| compound | system | functional | result |
|---|---|---|---|
| Pt_3 on clean RuAl(110) | most stable three-dimensional or standing geometry | PBEsol | shortest Pt-Pt distance within the cluster 2.45 Å; shortest distance to a surface Al atom 2.47 Å; net Bader charge on the cluster -1.38 e; net Hirshfeld spin moment on the cluster 0.0 μB; adhesion energy against the free cluster frozen in this shape (positive if bound) 9.83 eV |
| cluster of 5 Pt atoms on W(110) precovered with 0.5 ML of O at threefold sites in a (2×1) pattern | most stable three-dimensional or standing geometry | r2SCAN+rVV10 | shortest Pt-Pt distance within the cluster 2.53 Å; shortest distance to a surface W atom 2.52 Å; net Bader charge on the cluster -1.71 e; net Hirshfeld spin moment on the cluster 0.6 μB; adhesion energy against the free cluster frozen in this shape (positive if bound) 12.42 eV |